Calculated properties

We ran PBEsol on wz-ZnO with La and compensating vacancies on 8.33% and 4.17% of the cation lattice sites, respectively (stress-free, one quasi-random Zn42La4O48 cell) (remark: not checked against measurements) and found that its v$_L$ along c at constant D is 5.98 km s⁻¹.

When wurtzite AlN with Be on 12.5% of the cation sites and Ge on 12.5% of the cation sites (stress-free, one quasi-random Al36Be6Ge6N48 cell) is calculated with PBEsol, the v$_L$ along c at constant D is 10.14 km s⁻¹.

We ran r2SCAN+rVV10 on wurtzite GaN with Gd on 8.33% of the cation sites ((0001) film at -3% biaxial strain, one quasi-random Ga44Gd4N48 cell) (remark: not checked against measurements) and found that its v$_L$ along c at constant D is 7.70 km s⁻¹.

When wurtzite-structure AlN containing 12.5 at.% gallium and 12.5 at.% gadolinium relative to total cations (stress-free, one quasi-random Al36Ga6Gd6N48 cell) is calculated with r2SCAN, the v$_L$ along c at constant D is 8.56 km s⁻¹.

We ran r2SCAN+rVV10 on wurtzite-structure AlN containing 16.7 at.% calcium and 16.7 at.% silicon relative to total cations ((0001) film at 0% biaxial strain, one quasi-random Al32Ca8Si8N48 cell) (remark: not checked against measurements) and found that its v$_L$ along c at constant D is 9.75 km s⁻¹.

When wurtzite AlN with Ga on 8.33% of the cation sites and Lu on 8.33% of the cation sites (stress-free, one quasi-random Al40Ga4Lu4N48 cell) is calculated with r2SCAN, the v$_L$ along c at constant D is 9.18 km s⁻¹.

We ran PBEsol on wurtzite AlN with Mg on 6.25% of the cation sites and W on 2.08% of the cation sites (stress-free, one quasi-random Al44Mg3WN48 cell) and found that its v$_L$ along c at constant D is 9.95 km s⁻¹.

When wurtzite-type AlN with scandium substituted on 37.5% of the cation sites (stress-free, one quasi-random Al30Sc18N48 cell) is calculated with r2SCAN, the v$_L$ along c at constant D is 8.58 km s⁻¹.

When wurtzite AlN with Lu on 33.3% of the cation sites (stress-free, one quasi-random Al32Lu16N48 cell) is calculated with r2SCAN, the v$_L$ along c at constant D is 6.63 km s⁻¹.

We ran HSE06 on wurtzite GaN with Yb on 25% of the cation sites (stress-free, one quasi-random Ga36Yb12N48 cell) (remark: not checked against measurements) and found that its v$_L$ along c at constant D is 6.20 km s⁻¹.

We ran LDA on wurtzite-type AlN with lutetium substituted on 16.7% of the cation sites ((0001) film at +2% biaxial strain, one quasi-random Al40Lu8N48 cell) (remark: not checked against measurements) and found that its v$_L$ along c at constant D is 7.78 km s⁻¹.

When wz-Zn$_{0.67}$Mg$_{0.33}$O with Zr and compensating vacancies on 2.08% and 2.08% of the cation lattice sites, respectively (stress-free, one quasi-random Zn30Mg16ZrO48 cell) is calculated with HSE06 (remark: not checked against measurements), the v$_L$ along c at constant D is 6.33 km s⁻¹.